## tetragonal BaMg₆Ge₂ (space group P4/mmm)
r2SCAN results
formation energy: -0.30 eV per atom

## rhombohedral BiScTe₃ (space group R3m)
vdW-DF-cx results
formation energy: -0.71 eV per atom

## monoclinic YFeAl₄ (space group P2₁/m)
r2SCAN results
formation energy: -0.34 eV per atom

## β-tantalum oxynitride
r2SCAN results
formation energy: -2.18 eV per atom